With BEEF-vdW, we obtain for Ir3PtPd3Al [#15] (at the lattice parameters of Ni3PtPd3Al) a density of states within about 0.4 eV of the Fermi level of 0.873 states/eV per atom.
With r2SCAN meta-GGA, we obtain for ScMn6Al2Ge4 [P-6m2] (spins alternating (10-11) planes) a density of states within about 0.4 eV of the Fermi level of 0.515 states/eV per atom and a largest spin moment on one atom of 2.407 μB.
Calculations on Cu2MgSnS3Se [#9] (at the lattice parameters of Cu2CdSnS3Se) with optB88-vdW yield a density of states within about 0.4 eV of the Fermi level of 0.374 states/eV per atom.
Calculations on gallium [#166] (-2.25% biaxial strain parallel to (0001), zero out-of-plane strain) with HSE06 hybrid DFT yield a density of states within about 0.4 eV of the Fermi level of 0.138 states/eV per atom.
Calculations on Ca3Cu2O4Cl2 [#139] (-1% isotropic strain within the (100) plane) with GGA-PBEsol yield a density of states within about 0.4 eV of the Fermi level of 0.147 states/eV per atom, an energy relative to the unstrained cell of 1.406 meV/atom and a mean in-plane stress, positive in tension of -1.440 GPa.
With GGA-PBEsol, we obtain for WTi2IrO8 [Cmm2] a density of states within about 0.4 eV of the Fermi level of 0.201 states/eV per atom.
Calculations on a freestanding sheet of CrSbS4 with rev-vdW-DF2 (remark: not the ground state) yield a density of states within about 0.4 eV of the Fermi level of 0.401 states/eV per atom, a spin polarisation near the Fermi level of 63.20 % and a largest spin moment on one atom of 2.546 μB.
With r2SCAN meta-GGA, we obtain for PbSi6C3Ge4 [#160] a density of states within about 0.4 eV of the Fermi level of 0.090 states/eV per atom.
Calculations on Mn3FeNi12 [#229] with N12 yield a density of states within about 0.4 eV of the Fermi level of 1.022 states/eV per atom, a spin polarisation near the Fermi level of 1.58 % and a largest spin moment on one atom of 3.136 μB.
Calculations on HfZrC2 [P3m1] with GGA-PBEsol yield a density of states within about 0.4 eV of the Fermi level of 0.171 states/eV per atom and an energy relative to the P63/mmc order of 8.784 meV/atom.
With GGA-PBEsol, we obtain for Y4Au4SiGe3 [Cm] (-2.4% biaxial strain in the (010) plane) a density of states within about 0.4 eV of the Fermi level of 0.287 states/eV per atom, an energy relative to the unstrained cell of 12.47 meV/atom and a mean in-plane stress, positive in tension of -4.361 GPa.
Calculations on Pd4CuNiIn6 [#139] with r2SCAN meta-GGA yield a density of states within about 0.4 eV of the Fermi level of 0.283 states/eV per atom, a shear modulus (Hill average) of 33.81 GPa, a Young's modulus (Hill average) of 93.17 GPa, an elastic constant C11 of 187.3 GPa, an elastic constant C12 of 73.32 GPa and an elastic constant C13 of 118.6 GPa.
With HISS, we obtain for Pd2BiTe3 [#164] a density of states within about 0.4 eV of the Fermi level of 0.397 states/eV per atom.
With GGA-PBEsol, we obtain for TiNbW2Al12 [#47] (+1% [100] uniaxial strain) a density of states within about 0.4 eV of the Fermi level of 0.352 states/eV per atom, an energy relative to the unstrained cell of 0.739 meV/atom and a uniaxial stress, positive in tension of 1.532 GPa.
Calculations on FeBi2 [#140] (magnetic moments in a 90° spiral) with rev-vdW-DF2 yield a density of states within about 0.4 eV of the Fermi level of 1.087 states/eV per atom and a largest spin moment on one atom of 2.254 μB.
Calculations on IrSb3Se3S5 [Cm] with rev-vdW-DF2 yield a density of states within about 0.4 eV of the Fermi level of 0.400 states/eV per atom.
With r2SCAN-L, we obtain for In2TiN3 [#65] a density of states within about 0.4 eV of the Fermi level of 0.378 states/eV per atom.
With HSE06 hybrid DFT, we obtain for Lu6Se5 [#12] (at the lattice parameters of Sc6Se5) a density of states within about 0.4 eV of the Fermi level of 0.408 states/eV per atom.
With GGA-PBEsol, we obtain for V4Pd5Pt3 [C2] a density of states within about 0.4 eV of the Fermi level of 0.793 states/eV per atom.
Calculations on MnNi2Bi [#123] with GGA-PBEsol (remark: doubtful: it relaxed to a cell whose proportions differ from the given one's by over 8%) yield a density of states within about 0.4 eV of the Fermi level of 0.768 states/eV per atom and a largest spin moment on one atom of 3.313 μB.
With GGA-PBEsol, we obtain for Mn2Ni2PdCu [#123] a density of states within about 0.4 eV of the Fermi level of 0.602 states/eV per atom, a spin polarisation near the Fermi level of -1.41 %, a largest spin moment on one atom of 3.525 μB and an energy relative to the I4/mmm order with 67% unlike pairs of -15.61 meV/atom.
With r2SCAN meta-GGA, we obtain for Ti3Rh6Fe2Co [C2/m] a density of states within about 0.4 eV of the Fermi level of 0.560 states/eV per atom, a spin polarisation near the Fermi level of -61.56 % and a largest spin moment on one atom of 3.367 μB.
With WC, we obtain for Ti2MoWAg6Al6 [#69] a density of states within about 0.4 eV of the Fermi level of 0.702 states/eV per atom.
Calculations on AgGa6Sn [#65] (Cmmm-type ordering) with GGA-PBEsol yield a density of states within about 0.4 eV of the Fermi level of 0.371 states/eV per atom.